| Crystal | Space group | Method | Result |
|---|---|---|---|
| Be₂Sc₂Se | P6̄m2, #187 | PBEsol | E_f -0.71 eV/atom |
| N₄SiTa₃ | Pm3̄m, #221 | r2SCAN | signed spin polarisation of the current (majority +, minority −) 0.00 %; minimum plasma frequency over all directions 8.95 eV; max. eigenvalue of the ωp tensor 8.95 eV; ρ0λ 6.0 10⁻¹⁶ Ω m²; product of bulk resistivity and mean free path along the most favourable axis 6.0 10⁻¹⁶ Ω m²; ρλ figure of merit along the least favorable axis 6.0 10⁻¹⁶ Ω m² |
| Bi₄Sc₅Te | I4/m, #87 | r²SCAN+rVV10 | E_f -0.96 eV/atom |
| BeS₃Zn₂ | P4̄m2, #115 | HSE06 | V/N 18.0 Å3/atom |
| InSnTe2 | R-3m | r²SCAN+rVV10 | V/N 30.6 Å3/atom |
| Rb4La2BiSbF16 | P1 | DD-r²SCANH with spin-orbit coupling | computed E_gap 7.47 eV |
| CaN₃TaZn | Cc, #9 | r²SCAN, on the structure from HSE06 | high-frequency dielectric constant calculated with r2SCAN 5.59 |
| BaFe₆Ir₂Sb₂₄Th | R3̄, #148 | r2SCAN | density 8.56 g/cm^3; signed distance to the hull of all other phases (positive above) 48 meV/atom; E_coh 3.48 eV/atom |